Calculated properties

Calculations on the point defect Zn_Fe in B2 FeCo (space group #221) (1 of 16 replaced) with LDA yield a near-Fermi-level density of states (DOS, window half-width ≈ 0.4 eV) of 0.971 states/eV per atom, a spin polarisation of the electronic states near the Fermi level of -64.77 %, a net μ_spin per cell of 66.69 μ_B and a largest atomic spin magnetic moment of 2.644 μ_B.